r2SCAN + T-matrix and Boltzmann transport run on zinc-blende GaAs [F-43m], interstitial Na, charge +1, no free-carrier scattering (remark: this method missed its lab check on dopants that give free carriers; the defect's scattering is probably a little low) finished: defect concentration nd that lowers κL by 10% at 300 K = 2.6e+19 cm^-3, defect concentration nd that lowers κL by 50% at 300 K = 5.1e+20 cm^-3
r2SCAN + T-matrix and Boltzmann transport run on 3C-SiC, ruthenium-on-carbon substitution (RuC), uncharged (remark: this method missed its lab check; may not be converged in the phonon mesh) finished: defect concentration nd that lowers κL by 10% at 300 K = 3.2e+18 cm^-3, defect concentration nd that lowers κL by 50% at 300 K = 5.4e+19 cm^-3
HSE06 (partly with r2SCAN force constants) + T-matrix and Boltzmann transport run on Si, substitutional boron (BSi), q = -1, without phonon-carrier scattering (remark: the same calculation in r2SCAN missed its lab check on dopants that give free carriers) finished: defect concentration nd that lowers κL by 10% at 300 K = 3.2e+19 cm^-3, defect concentration nd that lowers κL by 50% at 300 K = 7.3e+20 cm^-3
HSE06 (partly with r2SCAN force constants) + T-matrix and Boltzmann transport run on GaP, arsenic-on-gallium substitution (AsGa), q = +2, without phonon-carrier scattering (remark: the same calculation in r2SCAN missed its lab check on dopants that give free carriers; the defect's scattering is probably a little low) finished: defect concentration nd that lowers κL by 10% at 300 K = 3.1e+19 cm^-3, defect concentration nd that lowers κL by 50% at 300 K = 4.9e+20 cm^-3
HSE06 (partly with r2SCAN force constants) + T-matrix and Boltzmann transport run on cubic BAs [F-43m], carbon-on-boron substitution (CB), charge state q = 0, spin S = 1/2 (remark: the same calculation in r2SCAN missed its lab check; leaves out scattering by the defect's spin or reorientation; rough, as its electronic state depends on the k-points; the force constants are rough) finished: defect concentration nd that lowers κL by 10% at 300 K = 1.1e+18 cm^-3, defect concentration nd that lowers κL by 50% at 300 K = 1.2e+19 cm^-3
PBEsol (partly with r2SCAN force constants) + T-matrix and Boltzmann transport run on AlN, chlorine-on-nitrogen substitution (ClN), charge state +2, free-carrier scattering neglected, directionally averaged (remark: the same calculation in r2SCAN missed its lab check on dopants that give free carriers; the defect's scattering is probably a little low) finished: defect concentration nd that lowers κL by 10% at 300 K = 5.5e+18 cm^-3, defect concentration nd that lowers κL by 50% at 300 K = 8.8e+19 cm^-3
PBEsol (partly with r2SCAN force constants) + T-matrix and Boltzmann transport run on GaN, beryllium-on-gallium substitution (BeGa), charge state -1, free-carrier scattering neglected, directionally averaged (remark: the same calculation in r2SCAN missed its lab check on dopants that give free carriers; the defect's scattering is probably a little low) finished: defect concentration nd that lowers κL by 10% at 300 K = 1.6e+19 cm^-3, defect concentration nd that lowers κL by 50% at 300 K = 2.9e+20 cm^-3
r2SCAN + T-matrix and Boltzmann transport run on C [Fd-3m], substitutional tungsten (WC), neutral defect with 2 unpaired electrons (remark: this method missed its lab check; leaves out scattering by the defect's spin or reorientation) finished: defect concentration nd that lowers κL by 10% at 300 K = 1.2e+18 cm^-3, defect concentration nd that lowers κL by 50% at 300 K = 1.5e+19 cm^-3
r2SCAN + T-matrix and Boltzmann transport run on monoclinic HfO2 [P21/c], vacancy on O's site, fourfold O site, charge +2, no free-carrier scattering, averaged over directions (remark: this method missed its lab check on dopants that give free carriers; the defect's scattering is probably a little low; the host's anharmonic force constants fit less well than usual; a lower structure may have been missed; this charge state may not be the stable one) finished: defect concentration nd that lowers κL by 10% at 300 K = 3.9e+19 cm^-3, defect concentration nd that lowers κL by 50% at 300 K = 6.3e+20 cm^-3
r2SCAN + T-matrix and Boltzmann transport run on rutile SnO2 [P42/mnm], indium-on-tin substitution (InSn), charge state -1, free-carrier scattering neglected, directionally averaged (remark: this method missed its lab check on dopants that give free carriers; the defect's scattering is probably a little low) finished: defect concentration nd that lowers κL by 10% at 300 K = 1.7e+20 cm^-3
HSE06 (partly with r2SCAN force constants) + T-matrix and Boltzmann transport run on ZnO, arsenic-on-zinc substitution (AsZn), charge state +3, free-carrier scattering neglected, directionally averaged (remark: the same calculation in r2SCAN missed its lab check on dopants that give free carriers; the defect's scattering is probably a little low) finished: defect concentration nd that lowers κL by 10% at 300 K = 6.1e+18 cm^-3, defect concentration nd that lowers κL by 50% at 300 K = 1.1e+20 cm^-3
r2SCAN + T-matrix and Boltzmann transport run on diamond-cubic Ge [Fd-3m], Li on Ge's site, charge -3, Li relaxed off the site, like an interstitial beside a vacancy, no free-carrier scattering (remark: this method missed its lab check on dopants that give free carriers; rough, as its electronic state depends on the k-points; rough, as an atom is too loosely held to be harmonic; sensitive to a small gap between the defect's levels) finished: defect concentration nd that lowers κL by 10% at 300 K = 3.1e+18 cm^-3, defect concentration nd that lowers κL by 50% at 300 K = 4.6e+19 cm^-3
HSE06 (partly with r2SCAN force constants) + T-matrix and Boltzmann transport run on InP, yttrium-on-indium substitution (YIn), uncharged (remark: the same calculation in r2SCAN missed its lab check) finished: defect concentration nd that lowers κL by 10% at 300 K = 3e+18 cm^-3, defect concentration nd that lowers κL by 50% at 300 K = 5.9e+19 cm^-3
PBEsol (partly with r2SCAN force constants) + T-matrix and Boltzmann transport run on MgO, lithium at an interstitial site (Li(i)), q = +1, without phonon-carrier scattering (remark: the same calculation in r2SCAN missed its lab check on dopants that give free carriers; the defect's scattering is probably a little low) finished: defect concentration nd that lowers κL by 10% at 300 K = 3.4e+19 cm^-3, defect concentration nd that lowers κL by 50% at 300 K = 5.3e+20 cm^-3
r2SCAN + T-matrix and Boltzmann transport run on GaInZnO4 [R3m], nitrogen-on-oxygen substitution (NO), orientationally averaged, ordered configuration, Ga3Zn1-coordinated O site, defect charge -1, scattering by free carriers not included (remark: this method missed its lab check on dopants that give free carriers; the defect's scattering is probably a little low; the real, disordered material conducts heat much less well) finished: defect concentration nd that lowers κL by 10% at 300 K = 3.5e+20 cm^-3
HSE06 (partly with r2SCAN force constants) + T-matrix and Boltzmann transport run on β-Si3N4 [P63/m], B on Si's site, charge -1, no free-carrier scattering, averaged over directions (remark: the same calculation in r2SCAN missed its lab check on dopants that give free carriers; the defect's scattering is probably a little low; this method makes the pure crystal's conductivity far too high; a defect's relative effect may be much too large) finished: defect concentration nd that lowers κL by 10% at 300 K = 4.8e+19 cm^-3, defect concentration nd that lowers κL by 50% at 300 K = 8.1e+20 cm^-3
PBEsol (partly with r2SCAN force constants) + T-matrix and Boltzmann transport run on zinc-blende GeSi, calcium-on-silicon substitution (CaSi), ordered configuration, neutral defect, Ca displaced from the lattice site on relaxation (remark: the same calculation in r2SCAN missed its lab check; rough, as its electronic state depends on the k-points; the real, disordered material conducts heat much less well; rough, as an atom is too loosely held to be harmonic; rough, as it relaxed to another structure than r2SCAN's; that move may be an artifact of one k-point; rough, as its distortion may be an artifact of one k-point; sensitive to a small gap between the defect's levels) finished: defect concentration nd that lowers κL by 10% at 300 K = 4.7e+17 cm^-3, defect concentration nd that lowers κL by 50% at 300 K = 9.6e+18 cm^-3
PBEsol (partly with r2SCAN force constants) + T-matrix and Boltzmann transport run on zinc-blende AlP, silicon-on-aluminum substitution (SiAl), q = +1, without phonon-carrier scattering (remark: the same calculation in r2SCAN missed its lab check on dopants that give free carriers; the defect's scattering is probably a little low) finished: defect concentration nd that lowers κL by 10% at 300 K = 7.8e+19 cm^-3
PBEsol (partly with r2SCAN force constants) + T-matrix and Boltzmann transport run on m-ZrO2, O vacancy, fourfold-coordinated O site, +2 charge state, free-carrier scattering neglected, directionally averaged (remark: the same calculation in r2SCAN missed its lab check on dopants that give free carriers; the defect's scattering is probably a little low; the host's anharmonic force constants fit less well than usual; a lower structure may have been missed; this charge state may not be the stable one) finished: defect concentration nd that lowers κL by 10% at 300 K = 5.1e+19 cm^-3, defect concentration nd that lowers κL by 50% at 300 K = 8.7e+20 cm^-3
r2SCAN + T-matrix and Boltzmann transport run on alpha-Al2O3 [R-3c], Hf on Al's site, charge +1, no free-carrier scattering, averaged over directions (remark: this method missed its lab check on dopants that give free carriers; the defect's scattering is probably a little low; may not be converged in the phonon mesh) finished: defect concentration nd that lowers κL by 10% at 300 K = 1.3e+19 cm^-3, defect concentration nd that lowers κL by 50% at 300 K = 2.6e+20 cm^-3
HSE06 (partly with r2SCAN force constants) + T-matrix and Boltzmann transport run on β-Ga2O3, antimony-on-gallium substitution (SbGa), neutral defect on the octahedrally coordinated Ga site, orientation-averaged (remark: the same calculation in r2SCAN missed its lab check) finished: defect concentration nd that lowers κL by 10% at 300 K = 2.9e+19 cm^-3, defect concentration nd that lowers κL by 50% at 300 K = 5.8e+20 cm^-3
HSE06 (partly with r2SCAN force constants) + T-matrix and Boltzmann transport run on zinc-blende GaSb [F-43m], P on Sb's site, neutral (remark: the same calculation in r2SCAN missed its lab check) finished: defect concentration nd that lowers κL by 10% at 300 K = 2.5e+19 cm^-3, defect concentration nd that lowers κL by 50% at 300 K = 3.2e+20 cm^-3
r2SCAN + T-matrix and Boltzmann transport run on bixbyite In2O3 [Ia-3], Ni on In's site, S6-symmetric In site, charge +1, no free-carrier scattering (remark: this method missed its lab check on dopants that give free carriers; the defect's scattering is probably a little low; the change in the bonds probably reaches beyond the atoms calculated) finished: defect concentration nd that lowers κL by 10% at 300 K = 1.5e+20 cm^-3